First-principles data

| compound | space group | method | result |
|---|---|---|---|
| CaTa2O6 | P-31m | r2SCAN | volumetric mass density 6.91 g/cc; energy relative to the most stable decomposition products 46 meV per atom; cohesive energy per atom 7.14 eV per atom |
| LaTeCl | P4/nmm | a calculation of effective masses (r²SCAN on HSE06+D3's structure, without spin-orbit coupling) | minimum eigenvalue of the hole effective-mass tensor 0.64 mₑ; hole effective mass in the heaviest direction 1.14 mₑ; separation ΔE between the top valence band and the next lower band at the hole band edge 0.07 eV; minimum interband spacing to the next-higher band over near-edge electron states 1.06 eV; minimum energy spacing between the highest and second-highest valence bands near the band edge 0.00 eV |